| crystal | space group | system | functional | remark | result |
|---|---|---|---|---|---|
| Ta | No. 136 | Li_i migration | r²SCAN | not checked against measurements; activation energies built on it missed their lab check | diffusion barrier along [001] 0.77 eV; barrier to long-range 3D migration 0.86 eV |
| Ta(CH3)(NH2)Cl2* + CH3* formation from Ta(CH3)2(NH2)Cl2* on the (10-11) plane of ε-TaN with a terminating N layer | - | - | optB88-vdW//rev-vdW-DF2 | the same calculation in rev-vdW-DF2 missed its lab check; a bond is so stretched that an adsorbate may be little more than its pieces | activation energy from the adsorbed reactant 0.19 eV |
| ZnO, layered hexagonal, buckling suppressed by constraint, cation-site dopants Na (16.7%) and In (16.7%) | - | stress-free, one quasi-random Zn32Na8In8O48 cell | r²SCAN+rVV10 | not checked against measurements | energy difference from the wurtzite phase, E − E_wurtzite 21.9 meV per formula unit |
| monoclinic ZrO2 | P21/c | Hf on Zr's site next to N on O's site, charge +4, at a 3-fold site of O, C1 symmetry, local vibrational mode: the 2nd highest of 2, an asymmetric O-N-O stretch | r²SCAN | its lab check passed, but had no case like this | harmonic vibrational wavenumber 933 cm^-1; harmonic LVM frequency (defect nitrogen as ¹⁵N instead of ¹⁴N) 914 cm^-1 |
| uncovered (111) face of aluminum | - | reacted SiHCl3 (split into Cl2HSi (on Al) and Cl (on Al)), coverage 0.91 per nm² | r²SCAN on r²SCAN+rVV10 geometries | other products may be lower | work function Φ of the adsorbate/substrate system 4.73 eV |
| wurtzite GaN | P63mc | Cd on Ga's site next to In on Ga's site, charge 0, spin 1/2, about Cs symmetry, nucleus: Cd with 4 N at 2.14 to 2.25 Å, part of the defect, 2.25 Å from the atom with the most spin | DD-PBE0 on HSE06 geometries | - | Voronoi spin population of the atom 0.044 electrons |
| bare monoclinic HfO2(001) | - | surface Hf atom (bonded to 6 O, and to O of the adsorbate; 1.2 Å below the adsorbate-free surface's top heavy atom) beside intact adsorbed CO2, coverage 0.95 per nm² | r²SCAN+rVV10 | the surface is metastable, as it has a lower form | d_min(Hf–O) 1.99 Å; largest bond length d(Hf–O) 2.30 Å; bond length between surface Hf and adsorbate O 2.28 Å |
| reaction HF* → F* + H* on Al/Cu-terminated η2-CuAl(001) (axes b < c < a) | - | - | rev-vdW-DF2 | this method missed its lab check | activation energy from the adsorbed reactant 0.07 eV; transition-state energy relative to the gas-phase reactant -0.35 eV |